DFT results

vdW-DF2 gives InNbO4 (space group C2/c) (remark: doubtful: it includes the strain energy of another functional's geometry) a formation energy per atom of -2.43 eV atom⁻¹.

DFT (PBEsol) gives Sr2SnO4 (space group Cmce) a formation energy per atom of -2.51 eV atom⁻¹.

HSE06+D3(BJ) gives a two-dimensional (2D) nanosheet of ScSiSe3 (space group R-3) (1 layer) (remark: doubtful: it includes the strain energy of another functional's geometry) a formation energy per atom of -1.12 eV atom⁻¹.

DFT (PBEsol) predicts that Ga5N2Sb3 (space group Cm) has a formation energy per atom of 0.04 eV atom⁻¹.

rVV10 predicts that a two-dimensional (2D) nanosheet of TiS3 (space group Cmcm) (1 layer) has a formation energy per atom of -1.08 eV atom⁻¹.

HSE06 hybrid DFT gives Sr2Ni6Sn (space group C2/m) a formation energy per atom of 0.04 eV atom⁻¹.

PET-OMat-S (machine-learned potential) gives Ti3RhIr8 (space group P2/m) a formation energy per atom of -0.72 eV atom⁻¹.

WC gives CdZnSe2 (space group Pmn21) (remark: doubtful: it includes the strain energy of another functional's geometry) a formation energy per atom of -0.61 eV atom⁻¹.

PET-OMat-S+D3(BJ) (machine-learned potential) gives W3Se5Te (space group Cm) a formation energy per atom of -0.46 eV atom⁻¹.

r2SCAN+SOC gives Mg2Sc2Ag3 (space group R-3m) a formation energy per atom of -0.18 eV atom⁻¹.

r2SCAN+SOC gives Zr4Ag3 (space group I4/mmm) (remark: doubtful: it includes the strain energy of another functional's geometry) a formation energy per atom of -0.11 eV atom⁻¹.

optB88-vdW gives a two-dimensional (2D) nanosheet of HfTaSnSe6 (space group Cm) (1 layer) (remark: doubtful: it includes the strain energy of another functional's geometry) a formation energy per atom of -0.72 eV atom⁻¹.

DFT-LDA predicts that Pt3TeS4Se (space group R3) (remark: doubtful: it includes the strain energy of another functional's geometry) has a formation energy per atom of -0.46 eV atom⁻¹.

PET-OMat-S (machine-learned potential) gives Zr2VGe6 (space group C222) a formation energy per atom of -0.39 eV atom⁻¹.

PET-OMat-S (machine-learned potential) predicts that Pb4STe3 (space group C2/m) has a formation energy per atom of -0.43 eV atom⁻¹.

DFT-LDA predicts that Li4MgZnCd2As4 (space group I-42m) has a formation energy per atom of -0.55 eV atom⁻¹.